r2SCAN+rVV10 predicts that rhombohedral RbErS2(0001) on orthorhombic SrZnO2(001) has an interfacial work of separation of 0.333 J m-2, a minimum atom–atom distance between film and substrate of 2.90 angstrom and an interfacial dipole of -1.55 eV.
r2SCAN+rVV10 gives tetragonal InGaP2(001) [zincblende (100)] on cubic GaAs(100), lattice match 2 an interfacial work of separation of 2.38 J m-2, a minimum atom–atom distance between film and substrate of 2.37 angstrom and an interfacial dipole of -0.378 eV.
r2SCAN+rVV10 gives a Pt(111)/MgTiO3(0001) (ilmenite structure) stack an interface spacing of 2.30 angstrom.
r2SCAN+rVV10 predicts that hcp Lu(0001) on cubic Rb2O(111) (remark: this method failed a lab check: work of separation) has an interfacial work of separation of 0.319 J m-2.
r2SCAN+rVV10 gives the Bi2Te3/PtSTe vdW heterojunction (remark: unreliable, as it has next to no gap) an E_bind of 14.5 meV/Å², an interlayer separation of 3.75 angstrom and an interfacial dipole of 0.104 eV.
r2SCAN+rVV10 gives L10 NbIr(100) on cubic LaMg(110), lattice match 3 an interfacial work of separation of 3.76 J m-2, a minimum atom–atom distance between film and substrate of 2.69 angstrom and a Φ(NbIr) − Φ(LaMg) of 1.15 eV.
r2SCAN+rVV10 gives C2/m SrBi2O4(100) on P63/mmc SrAgP(10-14) an interfacial work of separation of 0.487 J m-2, a minimum atom–atom distance between film and substrate of 2.71 angstrom and an interfacial dipole of -1.04 eV.
r2SCAN+rVV10 gives the HgI2/MoSi2N4 vdW heterojunction an E_bind of 12.2 meV/Å², an interlayer separation of 3.49 angstrom and an interfacial dipole of 0.0840 eV.
r2SCAN+rVV10 predicts that Pnma TiSi(110) on P-4m2 InGaAs2(100) [zincblende (110)] has a minimum atom–atom distance between film and substrate of 2.39 angstrom and an interfacial dipole of -0.103 eV.
a dielectric-dependent hybrid+SOC predicts that the β-AlGaO3/β-Al1.5In0.25Ga0.25O3 interface, coherently strained to (−201)-oriented β-Ga2O3 has a band offset CBM(β-Al1.5In0.25Ga0.25O3) − CBM(β-AlGaO3) of 0.199 eV, a calculated bandgap of β-AlGaO3 of 6.05 eV and a calculated bandgap of β-Al1.5In0.25Ga0.25O3 of 6.25 eV.
r2SCAN+rVV10 gives a Sn(100)/MgWO4(−111) (wolframite structure) stack (remark: this method failed a lab check: a work of adhesion's change between two substrates) an interfacial work of separation of 0.370 J m-2, a W_adh (upper limit 2 × metal surface energy) of 0.372 J m-2 and a contact angle θ of 112 °.
r2SCAN+rVV10 gives rock-salt KF(100) on hexagonal BN(0001) an interfacial work of separation of 0.269 J m-2, a minimum atom–atom distance between film and substrate of 3.18 angstrom and an interfacial dipole of 0.0122 eV.